Calculated properties

Crystal & Space group & System & Functional & Total net spin on hafnium atoms [electrons] & Total net spin on oxygen atoms [electrons] & Total net spin on silicon atoms [electrons] & Total net spin on zirconium atoms [electrons] \\
\hline
monoclinic HfO2 & P21/c & Si on Hf's site next to Zr on Hf's site, charge +1, spin 1/2, about C1 symmetry & hybrid DFT (HSE06) & -0.02 & 1.03 & -0.01 & 0.00 \\